Ga2PdPtCa(100) surface (P4/nmm), 8.2 Å film; r2SCAN+SOC; average DOS within approximately ±0.2 eV of the Fermi level 0.426 states/eV per atom
Zn4Ag4Au5 (P-1), neutral gold on the silver site (Au_Ag), 26-atom cell, from the pure elements; r2SCAN meta-GGA; ΔE_f -0.17 eV
ZrTl2Ga (Fmmm); DFT (PBEsol); average DOS within approximately ±0.4 eV of the Fermi level 0.385 states/eV per atom; modulus of rigidity (Hill average) 45.35 GPa; E_VRH 115.5 GPa; ν_VRH 0.274; aggregate compressional wave velocity V_P 3.617 km s⁻¹; isotropic aggregate V_S 2.020 km s⁻¹
Ba2SrLu4O9 (R32); SevenNet-l3i5 (machine-learned potential); modulus of rigidity (Hill average) 54.72 GPa; E_VRH 140.7 GPa; C11 201.4 GPa; C12 84.56 GPa; C13 50.76 GPa; C33 211.6 GPa
CoRuY2(110) surface (Fm-3m), 11.8 Å film; HSE06 hybrid DFT; average DOS within approximately ±0.2 eV of the Fermi level 0.472 states/eV per atom; spin polarization near E_F -19.79 %; largest local magnetic moment (spin contribution) 1.812 Bohr magnetons
RuCaB(100) surface (P4/nmm), 9.9 Å film; DFT-LDA (remark: doubtful: it includes the strain energy of another functional's geometry); surface energy γ 1.59 J m-2
ScLiK2Cl6(100) surface (I4/m), 6.9 Å film; r2SCAN+rVV10; surface energy γ 0.35 J m-2
NbTaN (Cm), sulfur substitutional on nitrogen (S_N) (site 2 of 2), 11.1% S; r2SCAN meta-GGA; lattice constant a 5.367 Å; length of lattice vector b 9.298 Å; c-axis lattice parameter 5.002 Å; average distance from the dopant site to its 6 nearest neighbors 2.320 Å; atomic volume change ΔΩ/Ω_0 3.520 %
Al3Fe (P4_2/mnm); DFT-LDA (remark: doubtful: it includes the strain energy of another functional's geometry); formation enthalpy -0.40 eV per atom; vs expt.: Al3Fe (C2/m): formation enthalpy -25 kcal/mol (298 K)
GaN, beryllium substitutional on gallium (Be_Ga), 1 in 18; r2SCAN meta-GGA; lattice constant a 3.162 Å; c-axis lattice parameter 5.159 Å; average distance from the dopant site to its 4 nearest neighbors 1.820 Å; atomic volume change ΔΩ/Ω_0 -1.797 %
ZnMgCd4S6 (P1); DFT (PBEsol); formation enthalpy -0.78 eV per atom
Ti3Mo2Ni (P4/mmm), Zr substituting for Ti (14-fold site), 16.7% Zr; OFR2; average DOS within approximately ±0.4 eV of the Fermi level 1.110 states/eV per atom